Task: estimate the HSE06 with spin–orbit coupling result for electron carriers in Li4Be3(PO4)3Cl in P-43n, no. 218.
Answer: 300 K Seebeck coefficient when doped to 1e+18 carriers per cubic centimeter -418 μV K⁻¹, 300 K Seebeck coefficient when doped to 1e+19 carriers per cubic centimeter -226 μV K⁻¹ and 300 K Seebeck coefficient when doped to 1e+20 carriers per cubic centimeter -75 μV K⁻¹

Q: What does r²SCAN with spin–orbit coupling give for electron carriers in Ba3La4O9 in R3, no. 146?
A: The 300 K Seebeck coefficient when doped to 1e+18 carriers per cubic centimeter is -441 μV K⁻¹, the 300 K Seebeck coefficient when doped to 1e+19 carriers per cubic centimeter is -248 μV K⁻¹, the 300 K Seebeck coefficient when doped to 1e+20 carriers per cubic centimeter is -90 μV K⁻¹ and the 300 K Seebeck coefficient when doped to 1e+21 carriers per cubic centimeter is -1 μV K⁻¹.

Q: What does r²SCAN with spin–orbit coupling give for hole-type charge carriers in hexahydroborite (Ca[B(OH)4]2·2H2O)?
A: The 300 K Seebeck coefficient when doped to 1e+18 carriers per cubic centimeter is 688 μV K⁻¹, the 300 K Seebeck coefficient when doped to 1e+19 carriers per cubic centimeter is 490 μV K⁻¹, the 300 K Seebeck coefficient when doped to 1e+20 carriers per cubic centimeter is 296 μV K⁻¹ and the 300 K Seebeck coefficient when doped to 1e+21 carriers per cubic centimeter is 125 μV K⁻¹.

Task: estimate the HSE06 with spin–orbit coupling result for electrons in skutterudite IrP3 in Im-3.
Answer: 300 K Seebeck coefficient when doped to 1e+18 carriers per cubic centimeter -638 μV K⁻¹, 300 K Seebeck coefficient when doped to 1e+19 carriers per cubic centimeter -440 μV K⁻¹, 300 K Seebeck coefficient when doped to 1e+20 carriers per cubic centimeter -247 μV K⁻¹ and 300 K Seebeck coefficient when doped to 1e+21 carriers per cubic centimeter -80 μV K⁻¹

Q: What does r²SCAN with spin–orbit coupling give for electrons in CaUO4 in R-3m (remark: The electrons are so heavy that they may hop rather than move in bands, which the calculation assumes)?
A: The 300 K Seebeck coefficient when doped to 1e+18 carriers per cubic centimeter is -814 μV K⁻¹, the 300 K Seebeck coefficient when doped to 1e+19 carriers per cubic centimeter is -615 μV K⁻¹, the 300 K Seebeck coefficient when doped to 1e+20 carriers per cubic centimeter is -417 μV K⁻¹ and the 300 K Seebeck coefficient when doped to 1e+21 carriers per cubic centimeter is -220 μV K⁻¹.

Task: estimate the r²SCAN with spin–orbit coupling result for hole-type charge carriers in Li4TaNb3O12 in R3, no. 146.
Answer: 300 K Seebeck coefficient when doped to 1e+18 carriers per cubic centimeter 736 μV K⁻¹, 300 K Seebeck coefficient when doped to 1e+19 carriers per cubic centimeter 538 μV K⁻¹, 300 K Seebeck coefficient when doped to 1e+20 carriers per cubic centimeter 346 μV K⁻¹ and 300 K Seebeck coefficient when doped to 1e+21 carriers per cubic centimeter 184 μV K⁻¹

Task: estimate the HSE06 with spin–orbit coupling result for holes in HgP2 in Pna21.
Answer: 300 K Seebeck coefficient when doped to 1e+18 carriers per cubic centimeter 522 μV K⁻¹, 300 K Seebeck coefficient when doped to 1e+19 carriers per cubic centimeter 328 μV K⁻¹, 300 K Seebeck coefficient when doped to 1e+20 carriers per cubic centimeter 160 μV K⁻¹ and 300 K Seebeck coefficient when doped to 1e+21 carriers per cubic centimeter 67 μV K⁻¹

Task: estimate the HSE06 with spin–orbit coupling result for electron carriers in BaCa2As2 in P-3m1, no. 164.
Answer: 300 K Seebeck coefficient when doped to 1e+18 carriers per cubic centimeter -526 μV K⁻¹, 300 K Seebeck coefficient when doped to 1e+19 carriers per cubic centimeter -330 μV K⁻¹, 300 K Seebeck coefficient when doped to 1e+20 carriers per cubic centimeter -148 μV K⁻¹ and 300 K Seebeck coefficient when doped to 1e+21 carriers per cubic centimeter -39 μV K⁻¹